ordered GaAlTe1.5Se1.5 (space group #8) by rVV10 -> conduction-band effective mass 0.10 m₀
Rb2BeO2 (space group I4/mmm) by PBEsol -> conduction-band effective mass 0.43 m₀
HfS2BrCl (space group P1) by HLE17 (remark: doubtful) -> conduction-band effective mass 3.38 m₀
Ag2HgSiS4 (space group #31) by r2SCAN -> conduction-band effective mass 0.20 m₀
CsBeAs (space group P63/mmc) by r2SCAN+rVV10 -> conduction-band effective mass 0.33 m₀
CaZnPH (space group #166) by N12 -> conduction-band effective mass 0.42 m₀
Au2AlBSe4 (space group I-4) by AK13 -> conduction-band effective mass 0.14 m₀
ordered CaZnS1.25Se0.75 (space group #156) by PBEsol -> conduction-band effective mass 0.24 m₀
ordered Rb0.5Cs0.5InSe2 (space group #187) by PBEsol -> conduction-band effective mass 0.14 m₀
ordered Cs0.25K0.25Li0.5Cl (space group #65) by PBEsol -> conduction-band effective mass 0.49 m₀
SrTiIrGa (space group #216) by PBEsol (remark: doubtful: two programs disagree under PBEsol) -> conduction-band effective mass 0.92 m₀
Na2ZrF6 (space group #189) by BLYP (remark: doubtful) -> conduction-band effective mass 2.01 m₀